Simulation summary

crystal  symmetry  case  functional  remark  result
Ni3Pd3Co  R3m, #160  (11-20) surface plane, film thickness 5.2 Å  MACE-MPA-0 (machine-learned potential)  -  surface energy 1.77 J/m2
SnNi2BaSb  P4/nmm, #129  -  BEEF-vdW  doubtful  density of states within about 0.2 eV of the Fermi level 0.619 states/eV per atom
HgSn2PbTe4  Pmmm, #47  -  DFT (LDA)  doubtful  density of states within about 0.4 eV of the Fermi level 0.241 states/eV per atom
Ni3VZr2  R-3m, #166  neutral Ni-on-vanadium antisite, 24-atom cell, chemical potentials of the pure elements  DFT (LDA)  doubtful: it includes the strain energy of another functional's geometry  formation energy -0.65 eV